Formula	Space group	Case	Functional	Calculated band gap E_g [eV]
TiMg	Pm-3m	(110) surface, 11.8 Å film	PW91	0.00